DFT results

- NbO₄Y [P2/c], neutral V_{O} defect (3-fold site), 24-atom cell, chemical potentials of the pure elements: PBEsol formation energy E_f 6.38 eV
- Mg4GeSiO8 [P3m1], neutral Mg vacancy (site 1 of 2), 28-atom cell, from the pure elements: r2SCAN+D3(BJ) (remark: doubtful: it includes the strain energy of another functional's geometry) formation energy E_f 9.41 eV